Simulation summary

Task: estimate the PBEsol result for the (001) surface of YFe4Sn6 [I-42m] (film 4.7 angstroms in thickness).
Answer: γ_surf 1.26 J m-2

Q: What does HSE06 give for the (110) surface of AgCu9 [P4/m] (film 12.2 angstroms in thickness) (remark: doubtful: it includes the strain energy of another functional's geometry)?
A: The γ_surf is 1.51 J m-2.

Q: What does r2SCAN give for the (100) surface of YZnNiGe2 [I-4m2] (film 8.0 angstroms in thickness)?
A: The γ_surf is 1.38 J m-2.

Q: What does r2SCAN give for the (10-10) surface of PtPd3Te8 [P-3m1] (film 3.5 angstroms in thickness)?
A: The γ_surf is 0.24 J m-2.

Q: What does TM give for the (010) surface of TaV2N [C2/m] (film 4.4 angstroms in thickness) (remark: doubtful: it includes the strain energy of another functional's geometry)?
A: The γ_surf is 2.73 J m-2.

Task: estimate the MACE-MPA-0 (machine-learned potential) result for the (100) surface of YbRu2Ge2 [I4/mmm] (4.2 Å film).
Answer: γ_surf 1.54 J m-2

Q: What does SevenNet-0 (machine-learned potential) give for the (001) surface of Zr3Al2O [P4132] (7.3 Å film)?
A: The γ_surf is 1.46 J m-2.

Q: What does PBEsol+SOC give for the (001) surface of MnO2 (manganese dioxide) [Fd-3m] (film 4.0 angstroms in thickness) (remark: not the ground state; doubtful: it includes the strain energy of another functional's geometry)?
A: The γ_surf is 1.07 J m-2.

Q: What does r2SCAN give for the (001) surface of Sr2La2O5 [Cmce] (film 10.2 angstroms in thickness)?
A: The γ_surf is 1.40 J m-2.

Task: estimate the r2SCAN result for the (100) surface of ThPt2 [I4/mmm] (film 8.3 angstroms in thickness).
Answer: γ_surf 1.66 J m-2

Task: estimate the HSE12s result for the (100) surface of ScRuNiSi2 [I-4m2] (film 9.6 angstroms in thickness) (remark: doubtful: it includes the strain energy of another functional's geometry).
Answer: γ_surf 2.28 J m-2

Q: What does r2SCAN give for the (11-20) surface of ScAuIn [P63/mmc] (film 9.5 angstroms in thickness)?
A: The γ_surf is 1.16 J m-2.

Q: What does SevenNet-0+D3(BJ) (machine-learned potential) give for the (010) surface of MgOsO4 [Cmmm] (film 16.2 angstroms in thickness)?
A: The γ_surf is 0.71 J m-2.

Q: What does HSE06 give for the (001) surface of VPd2NiGe2 [P-4m2] (film 6.6 angstroms in thickness) (remark: doubtful: it includes the strain energy of another functional's geometry)?
A: The γ_surf is 0.80 J m-2.

Task: estimate the LDA result for the (100) surface of ordered Hg0.4Zn0.6Te [I-4m2] (film 8.8 angstroms in thickness) (remark: doubtful: it includes the strain energy of another functional's geometry).
Answer: γ_surf 0.42 J m-2

Task: estimate the HSE12s result for the (100) surface of YIrSi3 [I4mm] (8.3 Å film) (remark: doubtful: it includes the strain energy of another functional's geometry).
Answer: γ_surf 1.39 J m-2